[PW91] triclinic ordered Mg0.25Zn0.75Sn0.5Ge0.5N2 (P1) (remark: doubtful: it includes the strain energy of another functional's geometry): ΔH_mix relative to Zn2SnGeN4 (Pc) and Mg2SnGeN4 (Pc) = 2.910 meV per atom